First-principles data

crystal  system  method  remark  result
RuCl4 on CsCl-type RuSi(110) terminated by both Ru and Si  -  RPBE//rev-vdW-DF2  the same calculation in rev-vdW-DF2 missed its lab check  adsorption energy E_ads (negative = bound) -2.34 eV; E_form (ref. Ru(s), HCl(g), H2(g)) -0.61 eV
H2S adsorbed on β-Si3N4(10-10) with 4.5 NH2 and 4.5 NH per nm²  coverage 0.76 per nm², intact  HSE06-D3//r2SCAN+rVV10  not checked against measurements  adsorption energy (negative if bound) -0.52 eV
H2O/TiC(100) adsorption system with a bare substrate  associative (non-dissociative) adsorption at 0.82 nm⁻²  RPBE  the same calculation in r2SCAN+rVV10 missed its lab check  adsorption energy (negative if bound) -0.25 eV
SiMe3Cl adsorbed on hydroxylated monoclinic ZrO2(-111), with 4.5 bridging OH per nm²  associative (non-dissociative) adsorption at 0.75 nm⁻²  HSE06-D3//r2SCAN+rVV10  not checked against measurements; at best metastable, as a reacted form is lower in r2SCAN+rVV10  adsorption energy (negative if bound) -0.83 eV
Hf(MeCp)2Me(OMe) adsorbed on TiN(111), with a full layer of NH in the places of the next N  coverage 0.68 per nm², intact  rev-vdW-DF2  not checked against measurements; an idealized termination  adsorption energy (negative if bound) -0.72 eV
SiMe3Cl adsorbed on hydroxylated monoclinic HfO2(-111), with 2.3 terminal OH and 2.3 bridging OH per nm²  associative (non-dissociative) adsorption at 0.76 nm⁻²  ωB97M-V//r2SCAN+rVV10  not checked against measurements; at best metastable, as a reacted form is lower in r2SCAN+rVV10  adsorption energy (negative if bound) -0.90 eV
HNMe2 adsorbed on diamond(100)-(2×1), with one H on each dimer atom  coverage 0.99 per nm², intact  HSE06-D3//r2SCAN+rVV10  not checked against measurements  adsorption energy (negative if bound) -0.29 eV
HF adsorbed on fluorinated α-Al2O3(1-102), with 8.2 terminal F and 8.2 bridging F per nm²  coverage 0.82 per nm², intact  rev-vdW-DF2//r2SCAN+rVV10  not checked against measurements; partly dissociated, with a bond stretched by over 18%; the surface is metastable, as it has a lower form; a bond of the surface opens  adsorption energy (negative if bound) -1.29 eV